First-principles data

Within SevenNet-l3i5 (machine-learned potential), AlCu2O4Sc (P-3m1) (remark: without LO-TO splitting) is found to have a highest zone-center phonon of 747 cm-1.
delta-tantalum nitride (Fm-3m) was studied in PBEsol (remark: without LO-TO splitting), where its highest zone-center phonon equals 415 cm-1.